Computed values

[RPBE on r2SCAN+rVV10 geometries] a shorted capacitor of polar (Pca21) Hf0.5Zr0.5O2 (001) between Ti(0001) electrodes, 8 cation planes thick, ordered alloy, hcp Ti strained to fit the film, abrupt single-domain model, polarization counted from cubic fluorite (remark: the same calculation in HSE06 missed its lab check; the film became distorted at an interface): electron barrier (interface that the polarization points away from) = 0.85 eV, electron barrier (interface that the polarization points toward) = 0.38 eV, hole barrier (interface that the polarization points away from) = 3.27 eV, hole barrier (interface that the polarization points toward) = 3.74 eV
[harmonic transition-state theory on optB88-vdW//rev-vdW-DF2] reaction TaCp(NH)* → TaCpN* + H* on N-terminated ε-TaN(10-11) (remark: the same calculation in rev-vdW-DF2 missed its lab check on barriers; the barrier may be too low, as DFT didn't follow the whole path): log10 of the forward rate constant in s⁻¹ (200 °C) = 6.5, log10 of the forward rate constant in s⁻¹ (300 °C) = 7.7, log10 of the forward rate constant in s⁻¹ (400 °C) = 8.5, log10 of the backward rate constant in s⁻¹ (300 °C, per site at unit coverages) = 0.6
[DFT-PBEsol] Mg diffusion along the Σ17 (410)[001] symmetric tilt grain boundary in fcc Cu (remark: the same calculation in r2SCAN missed its lab check): migration barrier of the pair of substitutional Mg and a vacancy on Cu sites (along [001]) = 1.33 eV, migration barrier of the pair of substitutional Mg and a vacancy on Cu sites (along [1-40]) = 1.85 eV
[ωB97M-V/SMD//B3LYP-D4] second intermediate in the aqueous cleavage of the Si-N bond of Si(OSiH3)2(NH2)-NHSiH3 (a cluster model of silicon oxynitride) by HF2⁻ with NH4⁺, 3 further explicit waters, etchant at 1 mol/L, its parts already together, associative path; at this point: adduct: Si-N Wiberg bond order (bond to the leaving group) = 0.62, intrinsic atomic orbital charge on the central Si = 1.82 e, intrinsic atomic orbital charge on the leaving N = -1.18 e
[HSE06 (relaxed in HSE06)] interstitial H in amorphous In-Hf oxide (In:Hf = 5:1), 155-atom sample no. 2 (remark: a learned potential made the glass; the activation energy is too high, to judge by measurements on In-Ga-Zn oxides): long-range migration barrier from the deepest site (charge +1) = 1.26 eV
[r2SCAN-D4/SMD//B3LYP-D4] the aqueous cleavage of the Si-H bond of Si-H on the dimer of a nine-atom cage cut from Si(100) and capped with H (a cluster model of silicon) by HF2⁻ with NH4⁺, 3 further explicit waters, etchant at 1 mol/L, its parts already together, associative path (remark: this method missed its lab check): Gibbs energy barrier at 25 °C (largest rise from the reactants or any minimum reached first) = 104.9 kJ/mol, log10 of the Eyring rate per bond in s⁻¹ (25 °C, 1 mol/L of preassociated etchant) = -5.6
[r2SCAN+rVV10] otherwise clean (10-10)-oriented GaN surface, reaction CH3* + H* → CH4(g) (recombinative desorption) at two top atoms that face each other across a trough (Ga-CH3 and N-H), slab model with a 1.32 nm² lateral cell (remark: this method missed its lab check on barriers): activation barrier = 1.51 eV, reverse barrier (from the adsorbed products) = 0.67 eV
[RPBE//r2SCAN+rVV10] hydroxylated wurtzite ZnO(0001), with 5.6 bridging OH per nm², reaction OH* + H2S → SH* + H2O (surface group's replacement), 1.08 nm² cell (remark: not checked against measurements; a barrierless path may exist; a higher saddle may lie on the way; the polar slab has an unscreened field; the product isn't quite the equation's; the saddle covers only a later part of the step; the saddle covers only part of the step): reverse barrier (from the adsorbed products) = 0.48 eV